| Crystal | Case | Method | Remark | ΔE_ads before reaction (negative if bound) [eV] | Overall reaction energy, from separated reactants to separated products [eV] | ΔE_rxn from the separated reactants to the adsorbed products, prior to desorption [eV] | Desorption energy E_des (gaseous product) [eV] |
|---|---|---|---|---|---|---|---|
| α-cristobalite SiO2(101) with 4.9 single silanols per nm² | reaction O-Cu(acac)* + H2O → O-Cu(OH)* + Hacac (co-reactant's ligand exchange; following O-H* + Cu(acac)2 → O-Cu(acac)* + Hacac; the grafted Cu is bonded to one O of the surface), 1.63 nm² cell | HSE06-D3(BJ)//r²SCAN+rVV10 | not checked against measurements | -0.89 | 1.00 | 0.23 | 0.77 |